DFT results

We ran a mean-field microkinetic model on optB88-vdW//rev-vdW-DF2 (worse than guessing on published processes) on Rh thermal ALD process CpRh(CO)2/O2 on Rh(111) (doses: 10 Pa for 2 s then 100 Pa for 10 s, with 5 s purges) (remark: this model missed its lab check; the model has no sink for the precursor's carbon, so any that stays limits growth) and found that its minimum temperature of the ALD window, scanned from 50 to 400 °C is 125 °C. When thermal ALD of Mo on Mo(110) from MoH2(EtCp)2, then O3, then H2 (doses: 10 Pa for 2 s then 100 Pa for 10 s then 100 Pa for 10 s, with 5 s purges) is calculated with a mean-field microkinetic model on optB88-vdW//rev-vdW-DF2 (worse than guessing on published processes) (remark: this model missed its lab check; the precursor already loosens a ligand as it lands; the model has no sink for the precursor's carbon, so any that stays limits growth; saturation is unsure, as dense layers rebuild the surface), the minimum temperature of the ALD window, scanned from 50 to 400 °C is 400 °C. We ran a mean-field microkinetic model on r2SCAN+rVV10//rev-vdW-DF2 (worse than guessing on published processes) on the thermal ALD cycle Ru(dmbd)(CO)3 / purge / H2 / purge for Ru on Ru(0001) (doses: 10 Pa for 2 s then 100 Pa for 10 s, with 5 s purges, dmbd: 2,3-dimethylbutadiene) (remark: this model missed its lab check; the model has no sink for the precursor's carbon, so any that stays limits growth) and found that its minimum temperature of the ALD window, scanned from 50 to 400 °C is 300 °C. When thermal ALD of Ir on Ir(111) from IrCl(CO)3, then N2O (doses: 10 Pa for 2 s then 100 Pa for 10 s, with 5 s purges) is calculated with a mean-field microkinetic model on optB88-vdW//rev-vdW-DF2 (worse than guessing on published processes) (remark: this model missed its lab check; the model has no sink for the precursor's carbon, so any that stays limits growth; near this end, growth may be false, as it's under a layer whose volatility is assumed), the minimum temperature of the ALD window, scanned from 50 to 400 °C is 175 °C.